DFT results

compound, space group, system, method, result
β-SrCN2, R-3m, +5.4% shear strain between [11-20] and [0001], AM05, energy relative to the unstrained cell 0.769 meV/atom; shear stress 0.299 GPa
tetragonal CsRb2ReO4, I-4, +0.8% biaxial strain in the (001) plane, OFR2, "energy relative to the unstrained cell 0.478 meV/atom; mean in-plane stress, positive in tension 0.484 GPa"